DFT results

We ran rev-vdW-DF2 on WHfS4 (P-6m2, hexagonal) (+0.8% equibiaxial strain in (0001)) and found that its strain energy E_s is 1.713 meV atom⁻¹ and its avg. in-plane stress (+ = tension) is 1.863 GPa.